formula & space group & method & energy of mixing ΔE$_{mix}$ (reference states: InGaAlN$_3$ and InGaAlP$_3$, both in space group Pmm2) [meV per atom] \\
\hline
In2Ga2Al2P3N3 & Pmm2 & PET-OMat-S (machine-learned potential) & 200.7 \\
In$_4$Ga$_4$Al$_4$P$_{11}$N & Fmm2, no. 42 & GGA-PBEsol & 36.30 \\